First-principles data

amorphous InGaZnO4, O atom (bonded to 1 Ga and 2 Zn; 3.12 Å from the defect) at an O vacancy holding one H (charge -1; as H on metal; the missing O was bonded to 2 Ga and 2 Zn; nearest metals Zn at 2.0 Å, Ga at 2.0 Å, Zn at 2.0 Å, Ga at 2.4 Å and Zn at 3.3 Å) / r2SCAN (remark: not checked against measurements; a learned potential made the glass; metals trap two of the electrons, and in HSE06 such forms are almost never as stable as charge +1; without the cell's charged background, about 0.2 eV higher per unit of positive charge; with the core hole its sign may differ) / initial-state O 1s core-level shift (CLS) from the mean O binding energy in the defect-free film: 0.38 eV / initial-state O 1s core-level binding energy shift relative to the same atom in the defect-free structure: 0.01 eV